First-principles data

p(2×1)-O/W(110) (0.5 ML, threefold hollow), surface W atom (bonded to O and 10 W; 1.2 Å below the surface's top heavy atom; one of 8 alike); RPBE ΔSCF on r2SCAN+rVV10 geometries (remark: its lab check passed, but had no case like this); core-level W 4f7/2 binding energy (from the Fermi level, calibrated to one measured line): 31.47 eV; core-level W 4f7/2 binding-energy shift (relative to the substrate's own line): 0.08 eV